First-principles data

gaseous BBr3(PMe3), name: tribromo(trimethylphosphine)boron by ωB97M-V//ωB97X-D3(BJ) => Br 4p character of the orbital vacated on vertical ionization 100 %, √⟨r²⟩ of the orbital emptied upon vertical ionization 2.3 angstrom